ilmenite-type BaZrO3, stress-free | HSE06 on r2SCAN+rVV10 geometries (remark: not checked against measurements; the ilmenite-type cell's phonons weren't tested) | total energy with respect to the perovskite phase: 542.2 meV per formula unit
4H phase of TbScO3, relaxed to zero stress | DFT-LDA (remark: not checked against measurements; the 4H hexagonal cell's phonons weren't tested) | total energy with respect to the perovskite phase: 562.3 meV per formula unit
ilmenite-type LaErO3, stress-free | DFT-LDA (remark: not checked against measurements; the ilmenite-type cell's phonons weren't tested) | total energy with respect to the perovskite phase: 290.3 meV per formula unit
ilmenite-type RbTaO3, stress-free | r2SCAN+rVV10 (remark: not checked against measurements; the ilmenite-type cell's phonons weren't tested) | total energy with respect to the perovskite phase: 56.5 meV per formula unit
CdHfO3 ilmenite, relaxed to zero stress | DFT (PBEsol) (remark: not checked against measurements; the ilmenite-type cell's phonons weren't tested) | total energy with respect to the perovskite phase: 22.6 meV per formula unit
defect-pyrochlore-structured PbTiO3, relaxed to zero stress | DFT-LDA (remark: not checked against measurements; functionals give different forms of the perovskite cell; the defect-pyrochlore cell's phonons weren't tested) | total energy with respect to the perovskite phase: 521.0 meV per formula unit
ilmenite-type BaSnO3, stress-free | DFT (PBEsol) (remark: not checked against measurements; the ilmenite-type cell's phonons weren't tested) | total energy with respect to the perovskite phase: 428.9 meV per formula unit
4H phase of SrSnO3, relaxed to zero stress | DFT-LDA (remark: not checked against measurements; the 4H hexagonal cell's phonons weren't tested) | total energy with respect to the perovskite phase: 530.7 meV per formula unit
4H phase of YScO3, relaxed to zero stress | r2SCAN+rVV10 (remark: not checked against measurements; the 4H hexagonal cell is probably only metastable; the 4H hexagonal cell's phonons weren't tested) | total energy with respect to the perovskite phase: 498.0 meV per formula unit
4H phase of PbHfO3, relaxed to zero stress | DFT (PBEsol) (remark: not checked against measurements; the 4H hexagonal cell's phonons weren't tested) | total energy with respect to the perovskite phase: 403.4 meV per formula unit
4H phase of PbZrO3, relaxed to zero stress | r2SCAN+rVV10 (remark: not checked against measurements; the 4H hexagonal cell's phonons weren't tested) | total energy with respect to the perovskite phase: 457.8 meV per formula unit
4H phase of SrHfO3, relaxed to zero stress | r2SCAN+rVV10 (remark: not checked against measurements; the 4H hexagonal cell's phonons weren't tested) | total energy with respect to the perovskite phase: 739.7 meV per formula unit
4H phase of BaCeO3, relaxed to zero stress | DFT-LDA (remark: not checked against measurements; the 4H hexagonal cell's phonons weren't tested) | total energy with respect to the perovskite phase: 648.7 meV per formula unit
CdSnO3 ilmenite, relaxed to zero stress | r2SCAN+rVV10 (remark: not checked against measurements; the ilmenite-type cell's phonons weren't tested) | total energy with respect to the perovskite phase: 9.9 meV per formula unit